With HSE06 + SOC, we obtain for free carriers (electrons) in triclinic HgVO3 in P-1, triclinic a S (600 K, doping 1e+18 cm⁻³) of -707 uV/K, a S (600 K, doping 1e+19 cm⁻³) of -509 uV/K, a S (600 K, doping 1e+20 cm⁻³) of -314 uV/K and a S (600 K, doping 1e+21 cm⁻³) of -137 uV/K. With r2SCAN + SOC, we obtain for holes in GeAs2 in Pbam (remark: The undoped crystal's own electrons and holes change the coefficient by 10 μV/K or more up to 10¹⁸ per cm³ at 900 K, and the second set's often at heavier doping and lower temperature too. Those values hang on the gap, and on giving electrons and holes the same relaxation time. r2SCAN usually makes a gap too narrow. HSE06 gives these bands a gap of 1.24 eV) a S (600 K, doping 1e+18 cm⁻³) of 614 uV/K, a S (600 K, doping 1e+19 cm⁻³) of 416 uV/K, a S (600 K, doping 1e+20 cm⁻³) of 227 uV/K and a S (600 K, doping 1e+21 cm⁻³) of 56 uV/K. Calculations on electrons in InCl in Cmcm with HSE06 + SOC yield a S (600 K, doping 1e+18 cm⁻³) of -560 uV/K, a S (600 K, doping 1e+19 cm⁻³) of -363 uV/K, a S (600 K, doping 1e+20 cm⁻³) of -178 uV/K and a S (600 K, doping 1e+21 cm⁻³) of -56 uV/K. Calculations on free carriers (electrons) in monoclinic lithium azide in C2/m, monoclinic with r2SCAN + SOC yield a S (600 K, doping 1e+18 cm⁻³) of -723 uV/K, a S (600 K, doping 1e+19 cm⁻³) of -525 uV/K, a S (600 K, doping 1e+20 cm⁻³) of -332 uV/K and a S (600 K, doping 1e+21 cm⁻³) of -171 uV/K. With DFT-HSE06, we obtain for holes in RbNdO2 in R-3m a S (600 K, doping 1e+18 cm⁻³) of 894 uV/K, a S (600 K, doping 1e+19 cm⁻³) of 695 uV/K, a S (600 K, doping 1e+20 cm⁻³) of 497 uV/K and a S (600 K, doping 1e+21 cm⁻³) of 300 uV/K. With r2SCAN + SOC, we obtain for free carriers (electrons) in cubic nickel diphosphide in Pa-3, cubic (remark: The undoped crystal's own electrons and holes change the coefficient by 10 μV/K or more up to 10²⁰ per cm³ at 300 K, up to 10²¹ at 600 K and up to 10²¹ at 900 K, and the second set's often at heavier doping and lower temperature too. Those values, of which some even have their sign reversed, hang on the overlap, and on giving electrons and holes the same relaxation time. r2SCAN can close a real gap. HSE06 gives these bands no gap) a S (600 K, doping 1e+18 cm⁻³) of 100 uV/K, a S (600 K, doping 1e+19 cm⁻³) of 98 uV/K, a S (600 K, doping 1e+20 cm⁻³) of 72 uV/K and a S (600 K, doping 1e+21 cm⁻³) of -91 uV/K. With HSE06 + SOC, we obtain for mobile holes (h⁺) in tetragonal AgCd2AlSe4 in I-42m, tetragonal a S (600 K, doping 1e+18 cm⁻³) of 688 uV/K, a S (600 K, doping 1e+19 cm⁻³) of 491 uV/K, a S (600 K, doping 1e+20 cm⁻³) of 301 uV/K and a S (600 K, doping 1e+21 cm⁻³) of 145 uV/K. With HSE06 + SOC, we obtain for free carriers (electrons) in trigonal HfZr2Se6 in P-3m1, trigonal a S (600 K, doping 1e+18 cm⁻³) of -659 uV/K, a S (600 K, doping 1e+19 cm⁻³) of -464 uV/K, a S (600 K, doping 1e+20 cm⁻³) of -270 uV/K and a S (600 K, doping 1e+21 cm⁻³) of -107 uV/K. With r2SCAN + SOC, we obtain for mobile holes (h⁺) in monoclinic ordered Bi2Se2.5S0.5 in C2/m, monoclinic (remark: The undoped crystal's own electrons and holes change the coefficient by 10 μV/K or more up to 10²⁰ per cm³ at 300 K, up to 10²¹ at 600 K and up to 10²¹ at 900 K, and the second set's often at heavier doping and lower temperature too. Those values, of which some even have their sign reversed, hang on the overlap, and on giving electrons and holes the same relaxation time. r2SCAN can close a real gap. HSE06 gives these bands a gap of 0.07 eV) a S (600 K, doping 1e+18 cm⁻³) of -64 uV/K, a S (600 K, doping 1e+19 cm⁻³) of -59 uV/K, a S (600 K, doping 1e+20 cm⁻³) of -4 uV/K and a S (600 K, doping 1e+21 cm⁻³) of 108 uV/K. With HSE06 + SOC, we obtain for free carriers (electrons) in tetragonal Sr3Y2O6 in I4/mmm, tetragonal a S (600 K, doping 1e+18 cm⁻³) of -467 uV/K, a S (600 K, doping 1e+19 cm⁻³) of -272 uV/K and a S (600 K, doping 1e+20 cm⁻³) of -106 uV/K. With r2SCAN + SOC, we obtain for free carriers (electrons) in orthorhombic perovskite barium zirconium trisulfide a S (600 K, doping 1e+18 cm⁻³) of -632 uV/K, a S (600 K, doping 1e+19 cm⁻³) of -436 uV/K, a S (600 K, doping 1e+20 cm⁻³) of -248 uV/K and a S (600 K, doping 1e+21 cm⁻³) of -82 uV/K. Calculations on free carriers (electrons) in orthorhombic Te2SO7 in Pmn21, orthorhombic with HSE06 + SOC yield a S (600 K, doping 1e+18 cm⁻³) of -706 uV/K, a S (600 K, doping 1e+19 cm⁻³) of -508 uV/K, a S (600 K, doping 1e+20 cm⁻³) of -313 uV/K and a S (600 K, doping 1e+21 cm⁻³) of -141 uV/K. Calculations on holes in K3Y(BO3)2 in Pnnm with r2SCAN + SOC yield a S (600 K, doping 1e+18 cm⁻³) of 703 uV/K, a S (600 K, doping 1e+19 cm⁻³) of 505 uV/K, a S (600 K, doping 1e+20 cm⁻³) of 308 uV/K and a S (600 K, doping 1e+21 cm⁻³) of 126 uV/K. With r2SCAN + SOC, we obtain for mobile holes (h⁺) in chalcopyrite BeSnAs2 in I-42d, tetragonal (remark: The undoped crystal's own electrons and holes change the coefficient by 10 μV/K or more up to 10¹⁸ per cm³ at 900 K, and the second set's often at heavier doping and lower temperature too. Those values hang on the gap, and on giving electrons and holes the same relaxation time. r2SCAN usually makes a gap too narrow. HSE06 gives these bands a gap of 1.22 eV) a S (600 K, doping 1e+18 cm⁻³) of 533 uV/K, a S (600 K, doping 1e+19 cm⁻³) of 340 uV/K, a S (600 K, doping 1e+20 cm⁻³) of 172 uV/K and a S (600 K, doping 1e+21 cm⁻³) of 70 uV/K. With r2SCAN + SOC, we obtain for free carriers (electrons) in tetragonal AgSnSeF in P4/nmm, tetragonal (remark: The undoped crystal's own electrons and holes change the coefficient by 10 μV/K or more up to 10¹⁸ per cm³ at 900 K, and the second set's often at heavier doping and lower temperature too. Those values hang on the gap, and on giving electrons and holes the same relaxation time. r2SCAN usually makes a gap too narrow. HSE06 gives these bands a gap of 1.60 eV) a S (600 K, doping 1e+18 cm⁻³) of -688 uV/K, a S (600 K, doping 1e+19 cm⁻³) of -491 uV/K, a S (600 K, doping 1e+20 cm⁻³) of -298 uV/K and a S (600 K, doping 1e+21 cm⁻³) of -120 uV/K. With r2SCAN + SOC, we obtain for mobile holes (h⁺) in tetragonal Zn5Al2S8 in I-4m2, tetragonal a S (600 K, doping 1e+18 cm⁻³) of 760 uV/K, a S (600 K, doping 1e+19 cm⁻³) of 562 uV/K, a S (600 K, doping 1e+20 cm⁻³) of 365 uV/K and a S (600 K, doping 1e+21 cm⁻³) of 177 uV/K.